harmonic transition-state theory on rev-vdW-DF2 predicts that *CH₃CH(CH₃)CHC(CH₃)CH₃ → *CH₃C(CH₃)CHC(CH₃)CH₃ + *H over Ru(10-15) (remark: this method missed its lab check on barriers) has a base-10 logarithm of the forward reaction rate constant in s⁻¹ at 200 °C of 12.0, a base-10 logarithm of the forward reaction rate constant in s⁻¹ at 300 °C of 12.3, a base-10 logarithm of the forward reaction rate constant in s⁻¹ at 400 °C of 12.5, a log10 of the reverse rate constant in s⁻¹ at 300 °C, per site at unit coverages of 6.0 and a log10 of the reactive sticking probability at 300 °C of 0.0. harmonic transition-state theory on optB88-vdW//rev-vdW-DF2 predicts that the reaction MoCpCl2* → MoCpCl* + Cl* on Mo(110) (remark: the same calculation in rev-vdW-DF2 missed its lab check on barriers; the saddle has no imaginary mode on a rigid slab; the saddle is mainly another motion than the bond's breaking) has a base-10 logarithm of the forward reaction rate constant in s⁻¹ at 200 °C of 9.8, a base-10 logarithm of the forward reaction rate constant in s⁻¹ at 300 °C of 10.1, a base-10 logarithm of the forward reaction rate constant in s⁻¹ at 400 °C of 10.4 and a log10 of the reverse rate constant in s⁻¹ at 300 °C, per site at unit coverages of 4.3. harmonic transition-state theory on rev-vdW-DF2 predicts that the reaction AlH2Cl* → AlHCl* + H* on Al-terminated Al3Ti(110) (remark: this method missed its lab check on barriers) has a base-10 logarithm of the forward reaction rate constant in s⁻¹ at 200 °C of 9.7, a base-10 logarithm of the forward reaction rate constant in s⁻¹ at 300 °C of 10.4, a base-10 logarithm of the forward reaction rate constant in s⁻¹ at 400 °C of 10.8, a log10 of the reverse rate constant in s⁻¹ at 300 °C, per site at unit coverages of 10.4 and a log10 of the reactive sticking probability at 300 °C of 0.0. harmonic transition-state theory on RPBE//rev-vdW-DF2 gives the reaction NH3* → NH2* + H* on Rh(111) precovered with 1.3 acac per nm² (1.57 nm² cell, acac: acetylacetonate) a base-10 logarithm of the forward reaction rate constant in s⁻¹ at 200 °C of -0.8, a base-10 logarithm of the forward reaction rate constant in s⁻¹ at 300 °C of 1.6, a base-10 logarithm of the forward reaction rate constant in s⁻¹ at 400 °C of 3.4 and a log10 of the reverse rate constant in s⁻¹ at 300 °C, per site at unit coverages of 4.6. harmonic transition-state theory on RPBE//rev-vdW-DF2 gives IrF₆(a) + BH₂(a) → IrF₅(a) + BH₂F(a) on an Ir(211) surface (remark: DFT didn't follow the whole path; further bonds break past the saddle) a log10 of the forward rate constant in site⁻¹ s⁻¹ at 200 °C and unit coverages of 7.6, a log10 of the forward rate constant in site⁻¹ s⁻¹ at 300 °C and unit coverages of 8.6 and a log10 of the forward rate constant in site⁻¹ s⁻¹ at 400 °C and unit coverages of 9.2. harmonic transition-state theory on rev-vdW-DF2 predicts that *SiClN(C(CH₃)(NCH₃))(CH₃) → *Me-amd + *SiCl on NiSi₂(111) (Si-term.) (Me-amd: N,N'-dimethylacetamidinate) (remark: this method missed its lab check on barriers) has a base-10 logarithm of the forward reaction rate constant in s⁻¹ at 200 °C of 4.0, a base-10 logarithm of the forward reaction rate constant in s⁻¹ at 300 °C of 5.6, a base-10 logarithm of the forward reaction rate constant in s⁻¹ at 400 °C of 6.7 and a log10 of the reverse rate constant in s⁻¹ at 300 °C, per site at unit coverages of 6.4. harmonic transition-state theory on optB88-vdW//rev-vdW-DF2 gives the reaction Ti(N(CH3)2)2* → Ti(CH3NCH2)(N(CH3)2)* + H* on Si/Ti-terminated C54-TiSi2(131) (axes a < b < c) (remark: the same calculation in rev-vdW-DF2 missed its lab check on barriers) a base-10 logarithm of the forward reaction rate constant in s⁻¹ at 200 °C of 7.4, a base-10 logarithm of the forward reaction rate constant in s⁻¹ at 300 °C of 8.2, a base-10 logarithm of the forward reaction rate constant in s⁻¹ at 400 °C of 8.8 and a log10 of the reverse rate constant in s⁻¹ at 300 °C, per site at unit coverages of 8.5.